At the HSE06@PBE level, a (11-20)-oriented InAlN2 surface [P3m1, No. 156] (6.6 Å film) shows a computed band-gap energy of 2.2 eV. When Al0.5In0.5N (alloy, wurtzite, P63mc) is measured, the optical gap is 2.56 eV (film, sputtered on sapphire, degenerate n-type 10^20-10^21 cm-3, Burstein-Moss shifted).